Calculated properties

Crystal & Space group & Method & Result \\
\hline
C15 CaIr2 & Fd-3m & DFT-r2SCAN & B0 180 GPa \\
orthorhombic Ba2BiFeSe5 & Pnma & r2SCAN+rVV10 & highest magnetic moment on any atom 3.49 Bohr magnetons; saturation magnetization 0.00 T; magnetic energy difference ΔE = E_other − EFM (lowest-energy other order) -28 meV per magnetic atom \\